Simulation summary

| compound | space group | system | method | net magnetic moment μ [μ_B/atom] |
|---|---|---|---|---|
| (11-20) Cr2Ti2CN3 surface | R-3m | 7.4 Å film | TASK | 0.7 |
| (001) Bi2NiO6 surface | P42/mnm | 19.5 Å film | r²SCAN | 0.1 |